Calculations on W₃Pt (Pm3̄m, No. 221) with LDA yield a V/N of 15.1 Å3/atom.

With PBE, we obtain for V₂Te₃ (R3̄, No. 148) (-1% biaxial strain in the (0001) plane) a V/N of 24.8 Å3/atom.